First-principles data

formula, symmetry, functional, width of hyperbolic range [eV], mean interband ε2 from 800 to 2500 nm
monoclinic Ga3InCu, #11, r2SCAN, 0.00, 104
orthorhombic Au3RhSc4, #47, r2SCAN, 0.00, 15
tetragonal SnPt2SrSi, #129, r2SCAN, 0.00, 34
monoclinic Ag2PtBa3, #10, r2SCAN, 0.00, 22
tetragonal Cu5HfSc4, #123, r2SCAN, 0.00, 28
TiMo, Amm2, r2SCAN, 0.00, 67
rhombohedral Y3La3CaSe8, #166, r2SCAN+rVV10, 0.00, 2.3
tetragonal AuScSr, #129, r2SCAN, 0.00, 21